First-principles data

Q: What does G0W0@ωB97X-D3(BJ)//ωB97X-D3(BJ) give for gaseous Cu(Me-amd)2 (name: bis(N,N'-dimethylacetamidinato)copper) (remark: not checked against measurements)?
A: The ionisation energy of occupied level 25, counted from the highest, degenerate levels grouped is 13.8 eV, the ionisation energy of occupied level 26, counted from the highest, degenerate levels grouped is 14.1 eV, the ionisation energy of occupied level 27, counted from the highest, degenerate levels grouped is 14.4 eV, the ionisation energy of occupied level 28, counted from the highest, degenerate levels grouped is 14.4 eV, the ionisation energy of occupied level 29, counted from the highest, degenerate levels grouped is 15.3 eV and the ionisation energy of occupied level 30, counted from the highest, degenerate levels grouped is 15.3 eV.

Task: estimate the G0W0@ωB97X-D3(BJ)//ωB97X-D3(BJ) result for gaseous RhCp(PMe3) (name: (cyclopentadienyl)(trimethylphosphine)rhodium) (remark: not checked against measurements; a ground state's spin is unsure).
Answer: ionisation energy of occupied level 25, counted from the highest, degenerate levels grouped 17.9 eV, ionisation energy of occupied level 26, counted from the highest, degenerate levels grouped 21.9 eV, ionisation energy of occupied level 27, counted from the highest, degenerate levels grouped 22.6 eV, ionisation energy of occupied level 28, counted from the highest, degenerate levels grouped 24.4 eV and ionisation energy of occupied level 29, counted from the highest, degenerate levels grouped 26.3 eV